Calculated properties

Crystal  System  Functional  Remark  Result
amorphous phase of In-Ga-Zn-O with 4:1:1 cation stoichiometry  In atom (bonded to 5 O at 2.01 to 2.24 Å), defect-free, quenched sample 3  HSE06 on r²SCAN geometries  such values missed their lab check, which had only other elements; a learned potential made the glass  ¹¹⁵In quadrupole coupling C_Q (eQV_zz/h) -411 MHz
amorphous In-Zn oxide (In:Zn = 1:3)  In atom (with a share of the trapped electrons; neighbours O at 2.05, 2.12, 2.14 and 2.41 Å; nearest metal Zn at 2.90 Å; 1.98 Å from the defect) at an O vacancy (charge 0; the missing O was bonded to 1 In and 3 Zn; nearest metals Zn at 1.7 Å, Zn at 1.8 Å, In at 2.0 Å, Zn at 2.4 Å and In at 3.3 Å)  LAK on r²SCAN geometries  such values missed their lab check, which had only other elements; a learned potential made the glass  ¹¹⁵In quadrupole coupling C_Q (eQV_zz/h) 124 MHz; quadrupolar asymmetry 0.29